With LAK on r2SCAN geometries, we obtain for an H atom (neighbours Zn at 1.68 Å (which has 3 O), Ga at 1.69 Å (4 O); nearest O at 2.33 and 2.41 Å) at an O vacancy with one H 2.5 Å away (charge 0; as H on metal; the missing O was bonded to 1 In, 1 Ga and 1 Zn; the metals nearest to the vacant site are In at 2.0 Å, Zn at 2.2 Å, In at 2.6 Å, Ga at 3.1 Å and Zn at 3.1 Å) in InGaZnO₄ (amorphous, low density, 5.24 g/cm³) (remark: not checked against measurements; a learned potential made the glass; this form is never the stable one in HSE06) an isotropic part of the ¹H hyperfine tensor of 38.2 MHz, a ¹H HFCC (smallest-magnitude principal component) of 36.2 MHz, a ¹H hyperfine coupling tensor principal component (intermediate in magnitude) of 36.8 MHz and a largest-magnitude eigenvalue of the ¹H hyperfine matrix of 41.6 MHz.